## amorphous InGaZnO_x (In/Ga/Zn molar ratio 3/1/1), O atom (bonded to 4 In; 3.22 Å from the defect) at interstitial H (charge -1; as a hydroxyl; nearest metals Zn at 2.5 Å, Ga at 2.7 Å, In at 2.7 Å, Zn at 2.7 Å and In at 2.9 Å)
HSE06 on r²SCAN geometries results
remark: such values missed their lab check; a learned potential made the glass; it may ionize in a larger cell; metals trap two of the electrons, and in HSE06 such forms are almost never as stable as charge +1
nuclear quadrupole coupling constant C_Q of ¹⁷O: 2.19 MHz

## Ti interstitial in a-HfAl<sub>2</sub>O<sub>5</sub>, charge state +3, averaged over the lowest-energy site in each cell
DFT (r2SCAN) results
remark: a learned potential made the glass
net atomic charge of Ti from Bader analysis: 1.99 e
total spin magnetic moment: 1 μB

## OsAl (space group Pm-3m, no. 221), Re diffusing by the vacancy mechanism, Al-site species + V_Al pair, chemical-potential range cut off by elemental precipitation or spontaneous vacancies, stability against other compounds not imposed
DFT (r2SCAN) results
remark: this method missed its lab check; diffusion in real samples may be far faster
Q with thermal equilibrium vacancies (Os-rich limit): 7.58 eV
Q with thermal equilibrium vacancies (Al-rich limit): 8.46 eV

## reaction Co(tmeda)Cl2* → Co(CH3N(CH3)CH2CHN(CH3)CH3)Cl2* + H* on Si-terminated CoSi2(111) precovered with 8.1 Cl per nm², 1.49 nm² cell, tmeda: tetramethylethylenediamine
rev-vdW-DF2 results
remark: this method missed its lab check on clean surfaces' barriers; the surface itself rearranges; the barrier may be far too high, as the path may not begin at the reactant's lowest pose
reaction barrier measured from the adsorbed reactant: 2.35 eV